DFT results

Within DFT-r2SCAN, a (1 0 0)-oriented surface of Mg2 O3 Sr1 (Immm, no. 71) (d_slab = 5.0 Å) is found to have a surface energy σ of 1.65 J/m².
Within r²SCAN+rVV10, a Bi atom occupying a Mo lattice site in Mo2 Se8 Ta1 W1 (P-6m2, no. 187) (substituted fraction x = 1/6) is found to have an average DOS within approximately ±0.4 eV of the Fermi level of 0.280 states/eV per atom.
Within DFT-HSE06, a Cd atom occupying an In lattice site (site 1 of 2) in ordered In0.5Al0.5P (Aem2, no. 39) (substituted fraction x = 1/8) is found to have a theoretical maximum bandgap in the neighbourhood of the Fermi energy of 1.960 eV and a theoretical energy gap between occupied and unoccupied states of 0.000 eV. When In0.5Al0.5P (alloy, F-43m) is measured, the smallest direct gap is 2.61 eV (film, 6e+17 carriers per cm³, p-type cladding layer in laser structure, photoreflectance).
A Cr atom occupying a vanadium lattice site (next to 12 V and 2 Zn) in V8 Zn1 (I4/mmm, no. 139) (substituted fraction x = 1/24) was studied in DFT (LDA) (remark: doubtful: it includes the strain energy of another functional's geometry), where its substitution energy E_sub equals 0.07 eV.
Co1 Ru1 Ta1 (P63/mmc, no. 194) was studied in DFT-HSE06, where its theoretical band gap equals 0.00 eV.
Within SG4, the neutral N interstitial in B1 La1 Pt1 Rh2 (P4/mmm, no. 123) (30-atom host supercell) is found to have an average DOS within approximately ±0.4 eV of the Fermi level of 0.303 states/eV per atom.
Within r²SCAN+rVV10, Be substituting for Mg in geikielite (MgTiO3) (R-3) (1 in 8) is found to have a substitution energy E_sub of 1.38 eV.
A (0 1 0)-oriented surface of Ca1 O5 Te1 Zn1 (C2/c, no. 15) (d_slab = 9.2 Å) was studied in BEEF-vdW, where its theoretical band gap equals 1.71 eV.
A Co atom occupying a Fe lattice site in Al1 Bi2 Fe1 O6 (R-3, no. 148) (substituted fraction x = 1/4) was studied in PBEsol+SOC (remark: not the ground state), where its total magnetic moment per cell equals 14.98 μB, its highest spin magnetic moment among all atomic sites equals 3.949 μB and its largest absolute orbital contribution to an atom's magnetic moment equals 0.019 μB.
Within PET-OMAD-S (machine-learned potential), a Ge atom occupying an In lattice site (4-fold site) in In5 S8 (I-4m2, no. 119) (substituted fraction x = 1/10) is found to have a substitution energy E_sub of 0.15 eV.
Within PBEsol+D3, P substituting for O in Li2O (Pnma) (25% P) (remark: doubtful) is found to have a total magnetic moment per cell of 0.098 μB and a highest spin magnetic moment among all atomic sites of 0.077 μB.
A sheet of HfTiSSe3 (Pm) (1 layer) was studied in DFT (LDA), where its electron work function equals 5.64 eV.
Within DFT (LDA), a (1 0 0)-oriented surface of Al1 La2 Si1 (P21/m, no. 11) (d_slab = 11.7 Å) is found to have an electron work function of 3.63 eV.
The (001) surface of RaPo (Fm-3m) (14.6 Å film) was studied in DFT-PBEsol, where its EA equals 2.60 eV.
Within DFT-r2SCAN, the (100) surface of K2LaReN4 (I-4) (15.2 Å film) is found to have a surface energy σ of 0.27 J/m².
Within PET-OMat-S (machine-learned potential), the (11-20) surface of CoAu2AgIn (P3m1) (4.3 Å film) (remark: doubtful: the cells may differ in a second way, such as a distortion that only some of them made, so their differences needn't come from the stated change) is found to have a surface energy σ of 0.66 J/m².